According to HSE06, the oxygen vacancy near the interface between HfO2 and Ga-terminated GaAs(001) (5.7 Å into the amorphous HfO2 from interface 2, the lower cation-terminated (001) face of GaAs against HfO2, at a site bonded to 3 Hf) (remark: one site in one model; one charge is only metastable; includes a wider rearrangement of the stack; the defect moves or rebonds away from this site; not converged with the cell's size; a lower structure may be missing; this method missed its lab check; includes rebonding) has a 1D configuration coordinate offset ΔQ, charge states +2/+1 of 6.0 amu^½ Å.
According to DD-r2SCAN, interstitial Ni in monoclinic HfO2 [P21/c] (net spin 1 μB at charge -1 and 0 μB at charge -2) (remark: one charge is never the lowest (negative U)) has a mass-weighted lattice relaxation ΔQ between the -1 and -2 charge states of 7.01 amu^½ Å and a largest single-atom relaxation between charge states -1 and -2 of 0.78 Å.
According to r2SCAN, the complex formed by an indium monovacancy and hydrogen in an interstitial position (V(In)–H(i)) in IGZO [P2/m] (with its cations ordered, on the In site with 6 O neighbours at a mean 2.19 Å, net spin 2 μB at charge +2 and 1 μB at charge +1) (remark: the same atoms are lower as another defect; one charge would lose its carrier to a band) has a mass-weighted lattice relaxation ΔQ between the +2 and +1 charge states of 10.97 amu^½ Å and a largest single-atom relaxation between charge states +2 and +1 of 1.84 Å.
According to HISS, a lead-for-zirconium substitution (PbZr) in m-zirconium oxide (net spin 1 μB at charge -1 and 0 μB at charge -2) (remark: one charge is never the lowest (negative U)) has a mass-weighted lattice relaxation ΔQ between the -1 and -2 charge states of 1.71 amu^½ Å and a largest single-atom relaxation between charge states -1 and -2 of 0.16 Å.